Pb7Se3Te4 in R-3m / r²SCAN / a-axis lattice constant: 4.513 Å / c: 77.30 Å / D_calc: 8.029 g cm⁻³ / average distance from each atom to its closest neighbor: 3.162 Å / distance from selenium to the closest atom in its first coordination shell: 3.112 Å / longest center-to-vertex distance in the Se coordination polyhedron: 3.116 Å
Cu3FeC6N6 in P-31m, lattice parameters set to FeAg3C6N6 values / GGA-PBEsol / average distance from each atom to its closest neighbor: 1.358 Å / avg. NN distance at the Cu site (2 neighbors): 1.857 Å
Ga2Mn2Y2B in C2/m, under biaxial strain of +1% in the (100) plane / GGA-PBEsol / computed band gap: 0.00 eV
CsRbOsO4 in I-4 / r²SCAN / Voigt–Reuss–Hill shear modulus: 2.93 GPa / E_VRH: 8.28 GPa / C11: 27.10 GPa / C12: 12.74 GPa / C13: 11.50 GPa
CoTaSe5 in Cmcm, ε_[100] = +0.75%, uniaxial / r2SCAN+rVV10 / atomic volume: 20.9 Å3/atom
RbCl2 in I4/mmm, under biaxial strain of +1.5% in the (110) plane / PET-MAD-S 1.6 (machine-learned potential) / E_strain: 1.479 meV atom⁻¹ / average in-plane normal stress (+ tensile, − compressive): 0.421 GPa
Ni2Ru3Mo in Amm2, ε_[100] = -1%, uniaxial / r²SCAN / atomic volume: 12.9 Å3/atom
HfRh6Sn in P4/mmm / GGA-PBEsol / E_form: -0.52 eV atom⁻¹
Zn4Au4Sr5BaAs8 in C2/m, 1.5 GPa / GGA-PBEsol / atomic volume: 23.2 Å3/atom
SnHg3S4 in Pm-3m, lattice parameters set to Pb3SnS4 values / GGA-PBEsol / average distance from each atom to its closest neighbor: 2.933 Å / avg. NN distance at the Hg site (6 neighbors): 2.933 Å
Lu4Pd5In in P4/mmm / HSE / density of states within about 0.2 eV of the Fermi energy: 0.484 states/eV per atom
PbFCl-type CaFCl, under biaxial strain of -2.4% in the (001) plane / PET-OMAD-S (machine-learned potential) / E_strain: 5.098 meV atom⁻¹ / average in-plane normal stress (+ tensile, − compressive): -2.085 GPa
shandite-type In2Ni3Se2, ε_[1-100] = +1%, uniaxial / LDA / density of states within about 0.2 eV of the Fermi energy: 0.542 states/eV per atom
In4AuIrCaSr in P1, under biaxial strain of +2% in the (001) plane / HSE / computed band gap: 0.00 eV
LiVSe2 in P-3m1, at 4 GPa / GGA-PBEsol / atomic volume: 16.6 Å3/atom
TiSi in Cmmm, ε_[001] = +1.5%, uniaxial / GGA-PBEsol (remark: without LO-TO splitting) / highest phonon wavenumber at q = 0 (without LO–TO splitting): 353 cm-1